DFT results

Zr2Zn2Al3In (Fmmm) by LDA (remark: doubtful: it includes the strain energy of another functional's geometry) → energy of mixing from ZrZnAl2 and ZrZnIn2 in the P4/mmm structure 19.19 meV/atom